1. interfacial Si dangling bond with two Si and one O neighbours at SiO2 on Si0.75Ge0.25(001) coherently strained to Si, 0.7 Å into the Si0.75Ge0.25 from interface 2, total charge 0, reaction: Si-F → bare Si + F in a nearby bond: HISS (remark: one path at one site in one model; a lower spin state wasn't relaxed; not checked against measurements) E_a (forward) 3.07 eV, activation energy of the reverse reaction 0.80 eV
2. In-Ga-Zn oxide (amorphous, 3:2:1 metal atomic ratio), O atom (bonded to 1 In, 2 Ga and 1 Zn at 1.88 to 2.22 Å), defect-free, melt-quenched sample 4: r2SCAN with semicore states (remark: such values missed their lab check; a learned potential made the glass) oxygen-17 quadrupolar coupling C_Q 2.74 MHz
3. otherwise clean InN(10-10) surface, reaction Al(CH3)2* → AlCH3* + CH3* (decomposition of an adsorbed fragment; the group's CH3 moves to a surface In atom that is three or more bonds from its site, and its Al atom bonds to a surface N atom that is two bonds from its site) at two bonded surface atoms (In-H and N-Al(CH3)2), 1.61 nm² surface cell: RPBE//r2SCAN+rVV10 (remark: not checked against measurements; the initial surface has a lower form) reaction energy -0.44 eV, reaction energy to the product at the most stable site found -0.74 eV
4. β-phase Ga2O3 (C2/m) at a doping level of 3.2×10²¹ cm⁻³ (Y substituting for 8.33% of the Ga atoms), r2SCAN cell dimensions of the dopant-free crystal, periodic neutral dopants on 6-coordinate sites with O ligands, spin-orbit effects excluded: DFT-r2SCAN (remark: not checked against measurements) change in VBM energy due to doping, with the host atom cores as reference -0.053 eV, remaining spectral weight at the top of the valence band 88 %, Y contribution to the valence band maximum 0.7 %, change in CBM energy due to doping, with the host atom cores as reference 0.276 eV, unfolded spectral weight of the conduction band minimum 87 %, Y share of the CB edge 2.0 %
5. Au in Fm-3m, Zr on Au's site at the 1/2⟨110⟩ edge dislocation, Burgers vector 1/2⟨110⟩, line along ⟨112⟩, glide plane (111), one defect per 10.0 Å of line: DFT-PBEsol distance between Zr and its closest neighboring atom in the bulk 2.88 angstrom, q_Löwdin(Zr), bulk -0.10 e
6. O/Mo(110) (2×1), 0.5 ML in threefold hollow sites, band of the symmetric Mo-N stretch of N bonded to two C and two Mo (mixed with the torsion of CH3 bonded to N; motion of the slab's own bonds; one mode per cell) at the reacting site after the step SiMe3(NMe2) → SiMe3* + NMe2*, cell area 1.1 nm²: DFT-PBEsol (remark: not checked against measurements; the product may have lower forms; less sure, as it couples to atoms that were held) IR intensity per cell from the dynamic dipole normal to the surface 0.6 km/mol
7. Ga at the coincidence interface of Cu(111) with bcc Ta(110), one solute atom per 0.78 nm², matched at 14:10 surface cells, rotated by 10.2°, Ta strained by 3.1% and -2.7%: DFT-PBEsol (remark: the same calculation in r2SCAN missed its lab check; an idealized interface, with no sites tried inside the Ta; the conductor would break within itself first) ΔW_sep per solute atom (Rice-Wang), solute on the Ta fracture surface, negative for embrittlement 0.21 eV
8. single interstitial Be atom in a-Ta4N, largest interstitial voids as initial sites, relaxed, arithmetic mean over sites: PBEsol on r2SCAN geometries (remark: the same calculation in r2SCAN missed its lab check; a learned potential made the glass; single hops understate the barrier to diffusion) lowest hopping barrier (single jump) 1.89 eV, saddle-point energy of the lowest-barrier hop relative to bulk Be 1.12 eV
9. IrAl/Zn0.67Mg0.33O/IrAl stack in short circuit ((0001)-oriented wurtzite film, Al-terminated (001) electrodes), 8 cation planes thick, ordered alloy with zigzag chains of the rarer cation, CsCl-type IrAl strained to fit the film, single domain, at the interface that the polarization points away from: r2SCAN+rVV10 (remark: not checked against measurements; the electrode is strained by up to 6.2%; an interface reacted) areal number density of film Mg to electrode Al contacts 7.3 per nm², length of the shortest contact between magnesium in the film and aluminum in the electrode 3.02 angstrom, interatomic distance averaged over Mg(film)···Al(electrode) contacts 3.08 angstrom
10. 2H-WSe2 (P63/mmc) with Mo on 4.17% of the W sites (6.7×10²⁰ cm⁻³), bulk layered crystal, periodic array of neutral dopants, at the undoped r2SCAN+rVV10 lattice, no spin-orbit coupling: LAK on r2SCAN+rVV10 geometries (remark: not checked against measurements) change in VBM energy due to doping, with the host atom cores as reference -0.006 eV, remaining spectral weight at the top of the valence band 100 %, Mo contribution to the valence band maximum 4.2 %, change in CBM energy due to doping, with the host atom cores as reference -0.012 eV, unfolded spectral weight of the conduction band minimum 99 %, Mo share of the CB edge 8.4 %
11. alpha-Al2O3 in R-3c, Tc on Al's site, net spin 1 μB at charge -1 and 0 μB at charge -2: r2SCAN + one-dimensional multiphonon theory with HSE06 coupling (remark: a lower electronic state was found; such values missed their lab check badly, and real capture can be far faster) direct multiphonon electron capture cross-section at 300 K, charge state -1 3.1e-18 cm²
12. amorphous Ga-Zn oxide (Ga:Zn = 1:5), O atom (bonded to 4 Zn; 3.30 Å from the defect) at an O vacancy holding two H (charge 0; as two H on metals; the missing O was bonded to 4 Zn; nearest metals Zn at 2.0 Å, Zn at 2.1 Å, Zn at 2.4 Å, Zn at 2.8 Å and Zn at 2.9 Å): DFT-r2SCAN (remark: such values missed their lab check; a learned potential made the glass; includes a lasting rearrangement of the glass) oxygen-17 quadrupolar coupling C_Q 2.00 MHz, quadrupole asymmetry parameter η 0.87
13. OH/H-terminated Si(100)-(2×1) (one of each per dimer, all OH on the same side of the dimer row), band of the bend of OH bonded to Si (mixed with the Si-O stretch of OH bonded to Si; 3 modes per cell) at the reacting site before the step O-H* + HfCl4 → O-HfCl3* + HCl, cell area 1.2 nm²: rev-vdW-DF2 (remark: not checked against measurements) IR intensity per cell from the dynamic dipole normal to the surface 58 km/mol
14. sphalerite ZnTe, As_i: r2SCAN+rVV10 with HSE06 band edges + a polaron self-interaction correction (remark: a lower state may be missing; spin-orbit coupling matters here, and is left out; may be too deep; a charge may not be stable) ε(+/0) − E_v 0.98 eV, donor ionization energy (+/0) 1.34 eV, acceptor ionization energy (0/-) 1.17 eV, E_c − ε(0/-) 1.16 eV
15. adsorbed dimethylamine on an adsorbate-free TiC(100) surface, 0.82 intact molecules per nm²: rev-vdW-DF2 d_min(N_ads-Ti_surf) 2.36 angstrom
16. titanium aluminum carbide (Ti2AlC) in P6_3/mmc, helium trapped by the titanium vacancy, He next to 3 Ti, one Al atom moved from its own site to a site of Ti, including the vacancy's formation, He taken from He gas, removed Ti referred to the pure element: PBEsol on rescaled r2SCAN geometries (remark: not checked against measurements) heat of solution without zero-point correction 5.06 eV, solution energy E_sol with r²SCAN ZPE 5.11 eV